* Ca₂MgSe₃ (No. 71): r2SCAN shifted to the HSE06 gap refractive index at long wavelengths 2.33, electronic permittivity 5.45, refractive index at 589 nm 2.46, birefringence at long wavelengths 0.005, birefringence at 589 nm 0.008, Abbe number 14
* Zr₄MnCu₃ (No. 123): r2SCAN meta-GGA colour CIELAB (L*) 74, colour CIELAB (a*) 3, colour CIELAB (b*) 6, colour CIELAB (C*) 7
* copper(III) oxide (No. 167): HSE06 hybrid DFT calculated least direct gap 2.22 eV
* Ca₂PtAu₂ (No. 12): r2SCAN meta-GGA mean Bader basin volume (Ca) 13.9 Å³, mean Bader basin volume (Pt) 27.1 Å³, mean Bader basin volume (Au) 29.9 Å³
* TaMnFeSi (F-43m): r2SCAN meta-GGA electrons per atom (filled shells, Si 3p) 3.0, band centre from the valence band top (filled shells, Si 3p) -4.61 eV
* Sc₂SnAs (No. 63): r2SCAN meta-GGA colour CIELAB (L*) 73, colour CIELAB (a*) 1, colour CIELAB (b*) 3, colour CIELAB (C*) 4
* Rb₂K₃TcO₆ (No. 12): r2SCAN meta-GGA electron density of states mass 2.6 m_e, effective density of conduction states at 300 K 1e+20 per cm³, distance to the next conduction band 0.11 eV, hole mass 11 m_e, hole density of states mass 20 m_e, effective density of valence states at 300 K 2.3e+21 per cm³
* C32H26O2 (P-1): r2SCAN+rVV10 hole mass (at 18° from [1−11]) 2.7 m_e, hole mass (at 17° from [111]) 8.4 m_e, hole mass (at 7° from [10−1]) 30 m_e
* CrSnS₂ (No. 11): r2SCAN+rVV10 sizes of spin moments (with spin-orbit coupling, Cr) 2.63 μB
* YRu2B2 (Fddd): r2SCAN meta-GGA mean Bader charge (Y) 1.80 e, mean Bader charge (Ru) -0.53 e, mean Bader charge (B) -0.38 e
* Co₅Pt (No. 8): r2SCAN meta-GGA electrons per atom (filled shells, Co 3d) 7.7, band centre from the Fermi level (filled shells, Co 3d) -2.74 eV, electrons per atom (filled shells, Pt 5d) 9.0, band centre from the Fermi level (filled shells, Pt 5d) -4.36 eV
* Li2MgNiF6 (R3): r2SCAN+U magnetisation 0.23 T